Q: What does TPSS give for ordered Ba1.5Ca0.5HfO4 (No. 164)?
A: The average electron effective mass is 0.42 mₑ.

Q: What does DFT-r2SCAN give for Be3HgS4 (No. 215)?
A: The average electron effective mass is 0.22 mₑ.